r2SCAN run on N12Nb2Re5W (No. 38) finished: modulus of rigidity (G) = 136 GPa, elastic modulus = 345 GPa
r2SCAN run on CaOs6Ru45W4 (No. 156) finished: modulus of rigidity (G) = 191 GPa, elastic modulus = 480 GPa